Calculated properties

At the r2SCAN on r2SCAN+rVV10 geometries level, reacted O2 (split into 2 × O (on Si)) on clean (010)-oriented NiSi surface (Pnma convention, b shorter than a and c) (areal coverage of 0.89 per square nanometer) (remark: the thin slab distorts; the surface is metastable, as it has a lower form; other products may be lower) shows an electron work function (EWF) with adsorbate of 5.05 eV.
According to r2SCAN, a Zn dopant on a Si site in low quartz (SiO2) (overall spin moment 0 μB when the defect charge is 0, 1 μB when it is -1) (remark: the spin is unsure; a lower electronic state was found; such values missed their lab check) has a reorganisation energy λ for q = 0, starting at the q = -1 equilibrium geometry of 0.43 eV and a reorganisation energy λ for q = -1, starting at the q = 0 equilibrium geometry of 5.25 eV.
At the transition-state theory on rev-vdW-DF2//r2SCAN+rVV10 level, the reaction C2H5S* + H2 → EtSH + H* at a full inhibitor layer of ethanethiol (bound by EtSH → C2H5S* + ½ H2; 5.9 per nm²) on pristine Mo(110) (1.54 nm² surface unit cell, gas-phase pressure of 10 Pa) (remark: r2SCAN+rVV10 missed its lab check on layers' densities and losses; with estimated vibrations) shows an Arrhenius activation energy for desorption of the gaseous product at 250 °C of 0.65 eV and a log10 of the rate coefficient for desorption of the gaseous product in s⁻¹ at 250 °C of 11.8.
According to r2SCAN ΔSCF on r2SCAN+rVV10 geometries, a C atom (in C4H10Ga; bonded to 2 H, C and Ga; C-C 1.53 Å, C-Ga 1.96 Å) of reacted GaEt3 (split into C4H10Ga (on O) and C2H5 (on Ga)) on clean amorphous InGaZnO4 (areal coverage of 0.86 per square nanometer) (remark: not checked against measurements; one small patch, and a learned potential made the glass; other products may be lower) has a core-level C 1s binding-energy shift (relative to C bonded to 2 H, C and Ga in gaseous GaEt3) of -0.46 eV, an initial-state part of the C 1s shift (relative to C bonded to 2 H, C and Ga in gaseous GaEt3) of 0.61 eV and a final-state (screening) part of the C 1s shift (relative to C bonded to 2 H, C and Ga in gaseous GaEt3) of -1.07 eV.
According to r2SCAN ΔSCF on r2SCAN+rVV10 geometries, a surface O atom (bonded to 2 Hf, and to Hf of the adsorbate; accepting an H bond from O; 0.4 Å below the adsorbate-free surface's top heavy atom) beside the adsorbed product of the step N-H* + Hf(NMe2)4 → N-Hf(NMe2)3* + HNMe2 on HfO2(001) (monoclinic, aminated, 3.8 bridging NH2 + 3.8 bridging OH per nm²) (areal coverage of 0.95 per square nanometer) (remark: its lab check passed, but had no case like this; the surface is metastable, as it has a lower form; the product may have lower forms) has an O 1s core-electron binding energy (CEBE) from the adsorbate-free substrate's vacuum level on a scale anchored to one measured line of 534.57 eV, an O 1s BE shift from the substrate signal of -0.14 eV, an O 1s BE shift from the substrate line (initial-state part only) of -0.14 eV and a final-state (screening) contribution to the O 1s binding energy shift from the substrate line of 0.00 eV.
According to RPBE//r2SCAN+rVV10, the reaction H(surface) + 1/2 I2(g) → I(surface) + 1/2 H2(g) on Si(100)-(2×1), with one H on each dimer atom, after replacing 3.4 H per nm² by I (1.18 nm² cell) (remark: r2SCAN+rVV10 missed its lab check on metals) has an integral reaction energy at this coverage, averaged from zero coverage of -0.70 eV.
At the ωB97M-V//ωB97X-D3(BJ) level, the gas-phase EI fragmentation pathway MoO2Cl2(AsH3) + e⁻ → [MoO2Cl2]⁺ + AsH3 + 2e⁻ (remark: not checked against measurements) shows a thermodynamic threshold energy at 0 K of 11.70 eV.
According to r2SCAN+rVV10, a 3-atom Cu cluster on Ru(0001), with a full layer of H in fcc hollows (lowest heaped or upright form) has a shortest Cu-Cu bond length in the cluster of 2.31 Å, a closest contact with a surface H atom of 1.88 Å, an overall charge state of the cluster from Bader charge analysis of 0.44 e, a net Hirshfeld spin moment of the cluster of 0.0 μB and a cluster–substrate binding energy excluding the relaxation of the detached cluster (positive = bound) of 4.87 eV.